Computed values

rhombohedral Co$_3$MoSi$_4$ [R3, #146], +1% biaxial strain in the (0001) plane, other dimensions held by PBEsol -> computed band gap 0.00 eV